Calculated properties

Compound & Case & Method & Remark & Adsorption energy prior to reaction (negative values indicate binding) [eV] & ΔE$_{rxn}$ (separated reactants → separated products) [eV] & Overall reaction energy at the most favourable site found (isolated reactants → isolated products) [eV] & Reaction energy ΔE$_{r}$ before product desorption, referenced to the separated reactants [eV] & ΔE$_{des}$ (gaseous product) [eV] \\
\hline
hydroxylated α-cristobalite SiO$_{2}$(101) (single silanols, 4.9 OH/nm²) & reaction Si-O-H* + SiCl4 → Si-O-SiCl3* + HCl (next cycle's ligand exchange; following O-H* + SiCl4 → O-SiCl3* + HCl and then O-SiCl3* + H2O → O-SiCl2(OH)* + HCl and then O-SiCl2(OH)* + H2O → O-SiCl(OH)2* + HCl and then O-SiCl(OH)2* + H2O → O-Si(OH)3* + HCl; the grafted Si is bonded to one O of the surface), 1.63 nm² cell & RPBE//r2SCAN+rVV10 & not checked against measurements & 0.28 & 0.13 & 0.06 & 0.12 & 0.00 \\